DFT results

| Compound | Space group | Case | Theory | Result | lab value |
|---|---|---|---|---|---|
| huanzalaite (magnesium tungsten oxide) | - | -1% biaxial strain in the (010) plane | DFT-PBEsol | total energy per atom referenced to zero strain 2.053 meV per atom; average in-plane stress (σxx + σyy)/2 (tensile > 0) -2.737 GPa | - |
| PbGeSi2O8 | P3m1 | - | PET-OMat-S (machine-learned potential) | cell volume per atom 21.6 Å³ per atom | - |
| SnGeSiO6 | No. 3 | - | DFT-PBE | heat of formation -1.81 eV per atom | - |
| Al4CuCo | No. 123 | - | DFT (r2SCAN) | ρ 4.181 g/cm³; nearest-neighbor distance averaged over all atoms 2.446 Å; a-axis lattice constant 4.135 Å; lattice constant c 5.350 Å; mean distance d_avg of the 10 nearest atoms from the Co site 2.484 Å | - |
| Co2Fe3 | No. 139 | - | PET-OMat-S (machine-learned potential) | elastic modulus C44 119.8 GPa | - |
| Al2Se2Te | No. 160 | - | DFT (LDA) | lowest zone-centre optic mode frequency (negative when imaginary) -66.18 1/cm | - |
| Ni3PtSi4 | No. 6 | +1% biaxial strain in the (001) plane | MACE-MPA-0 (machine-learned potential) | cell volume per atom 13.1 Å³ per atom | - |
| monoclinic ZrO2 | P21/c | - | SevenNet-l3i5 (machine-learned potential) | bulk elastic modulus 174 GPa | bulk modulus = 210 GPa (ZrO2 type, 7-coordinated) |
| AuPtNb6 | No. 200 | -0.8% biaxial strain in the (001) plane | DFT-PBE | cell volume per atom 17.4 Å³ per atom | - |
| ordered InSe0.5S0.5 | - | atomically thin sheet, +2% biaxial strain in its plane | LAK | theoretical minimum direct band gap 1.968 eV | - |
| Ti2WNbO8 | No. 6 | -1.5% biaxial strain in the (001) plane, other dimensions held | DFT (LDA) | theoretical Eg 0.00 eV | - |
| Cd3Cu3P4 | No. 215 | - | DFT-PBE | D(E) averaged from about 0.2 eV below to about 0.2 eV above EF 0.489 states/eV per atom | - |